Simulation summary

Task: estimate the r²SCAN-D4//ωB97X-D3(BJ) result for the gas-phase dissociation AsHMe → AsH + CH3 (remark: not checked against measurements).
Answer: energy required to break the bond at T = 0 K 2.37 eV

Q: What does r²SCAN-D4//ωB97X-D3(BJ) give for the gas-phase dissociation SiMe4 → SiMe3 + CH3 (remark: not checked against measurements)?
A: The energy required to break the bond at T = 0 K is 3.62 eV.

Q: What does PBE0-D3(BJ)//ωB97X-D3(BJ) give for the gas-phase dissociation Ta(O)H(OiPr)2 → TaH(OiPr)2 + O (remark: not checked against measurements; a ground state's spin is unsure)?
A: The energy required to break the bond at T = 0 K is 8.23 eV.

Task: estimate the r²SCAN-D4//ωB97X-D3(BJ) result for the gas-phase atomization of BiBr to Bi + Br (remark: not checked against measurements).
Answer: energy required to break the bond at T = 0 K 2.74 eV

Q: What does r²SCAN-D4//ωB97X-D3(BJ) give for the gas-phase atomization of CuBr to Cu + Br (remark: not checked against measurements; includes a large, rough spin-orbit shift)?
A: The energy required to break the bond at T = 0 K is 3.33 eV.

Task: estimate the ωB97M-V//ωB97X-D3(BJ) result for the gas-phase dissociation GeH2(NMe2)2 → GeH(NMe2)2 + H (remark: not checked against measurements).
Answer: energy required to break the bond at T = 0 K 3.40 eV

Task: estimate the r²SCAN-D4//ωB97X-D3(BJ) result for the gas-phase dissociation RuHCl → RuH + Cl (remark: not checked against measurements; a ground state's spin is unsure).
Answer: energy required to break the bond at T = 0 K 3.63 eV

Q: What does PBE0-D3(BJ)//ωB97X-D3(BJ) give for the gas-phase dissociation SiCpF2 → SiCpF + F (remark: not checked against measurements)?
A: The energy required to break the bond at T = 0 K is 4.25 eV.